Calculated properties

## BaSiTeO$_{6}$ (No. 163), for T = 600 K
DFT (r2SCAN) results
median phonon mean free path for heat conduction: 11 nm
v$_{median}$ of heat-carrying phonons: 2.8 km/s
median τ$_{ph}$ (heat carriers): 5.1 ps

## pyrite-type PtP2 (Pa-3)
DFT (r2SCAN) results
average on-site force constant of Pt: 332 N/m
average on-site force constant of P: 271 N/m